DFT results

Formula  Symmetry  Case  Functional  Remark  Total magnetization of the cell [Bohr magnetons]  Largest on-site spin moment [Bohr magnetons]
WSTe  -  Sb substituting for Te (Sb(Te)) in a sheet, 14.3% Sb  PBE+D3(BJ)  doubtful  0.000  0.000
cubic In₆PtGe₂O₉  Fm3̄m, #225  neutral O vacancy (V(O)) (14-fold site), 36-atom cell  optB88-vdW  doubtful  0.109  0.008
thortveitite-type indium disilicate  -  Bi substituting for Si (Bi(Si)), 1 in 6  LDA  -  1  0.174
hexagonal Mg₂PCl  P6̄m2, #187  S substituting for Cl (S(Cl)), 1 in 8  r²SCAN  -  1  0.064